Formula  Case  Method  Remark  Thermochemical threshold energy at 0 K [eV]
gas-phase ion-pair formation e⁻ + GaCpMe → GaMe⁺ + Cp⁻ + e⁻  -  B2GP-PLYP-D3(BJ)//ωB97X-D3(BJ)  not checked against measurements  7.25
gas-phase electron-impact dissociative ionization e + NbO(NH2)2 → NbO(NH2)⁺ + NH2 + 2e  -  ωB97M-V//ωB97X-D3(BJ)  not checked against measurements  11.37
the gas-phase dissociative ionization e⁻ + SnF(NH2)2 → SnF(NH2)⁺ + NH2 + 2 e⁻  -  r²SCAN-D4//ωB97X-D3(BJ)  not checked against measurements  10.17
electron-impact ion-pair formation from gas-phase CrO2Cl2 giving CrO2Cl⁺ and Cl⁻  -  CCSD(T)//ωB97X-D3(BJ)  not checked against measurements; some of this molecule's thresholds have a large triples correction  10.00
EI fragmentation SiCl2(NH2) + e⁻ → [NH2]⁺ + SiCl2 + 2e⁻ (gas phase)  -  PBE0-D3(BJ)//ωB97X-D3(BJ)  not checked against measurements  13.93
electron-impact ion-pair formation from gas-phase BCl(PH3) giving B(PH3)⁺ and Cl⁻  -  ωB97M-V//ωB97X-D3(BJ)  not checked against measurements; a ground state's spin is unsure; the neutral has a lower form  8.08
ionizing collision of an electron with a free TaOCl2 molecule producing TaOCl + Cl⁺ + 2e  -  ωB97M-V//ωB97X-D3(BJ)  not checked against measurements; a ground state's spin is unsure; spin-contaminated; lacks the spin-orbit correction  18.30
ionizing collision of an electron with a free CoI(CO) molecule producing Co(CO) + I⁺ + 2e  -  ωB97M-V//ωB97X-D3(BJ)  not checked against measurements; includes a large, rough spin-orbit shift; spin-contaminated  13.79
EI fragmentation W(PF3)2 + e⁻ → [PF3]⁺ + W(PF3) + 2e⁻ (gas phase)  -  B2GP-PLYP-D3(BJ)//ωB97X-D3(BJ)  not checked against measurements; a ground state's spin is unsure  13.29
gas-phase EI fragmentation SiBr2I + e⁻ → [SiBr2]⁺ + I + 2e⁻  -  B2GP-PLYP-D3(BJ)//ωB97X-D3(BJ)  not checked against measurements  10.65
the gas-phase dissociative ionization e⁻ + SiH2(iPr) → SiH2⁺ + iPr + 2 e⁻  -  CCSD(T)//ωB97X-D3(BJ)  not checked against measurements  11.54
the gas-phase dissociative ionization e⁻ + NbF4(NCO) → NbF4 + NCO⁺ + 2 e⁻  -  r²SCAN-D4//ωB97X-D3(BJ)  not checked against measurements  15.71
electron-induced dipolar dissociation (DD) of an isolated GeH molecule into Ge⁺ and H⁻  -  CCSD(T)//ωB97X-D3(BJ)  not checked against measurements  9.87
the gas-phase dissociative ionization e⁻ + BiBr2 → BiBr + Br⁺ + 2 e⁻  -  B2GP-PLYP-D3(BJ)//ωB97X-D3(BJ)  not checked against measurements  13.94
gas-phase electron-impact dissociative ionization e + NH2OH → NH2⁺ + OH + 2e  parent molecule: hydroxylamine  CCSD(T)//ωB97X-D3(BJ)  -  13.75
gas-phase ion-pair formation e⁻ + Ta(NEt)Br3 → Ta(NEt)Br2⁺ + Br⁻ + e⁻  -  PBE0-D3(BJ)//ωB97X-D3(BJ)  not checked against measurements  8.56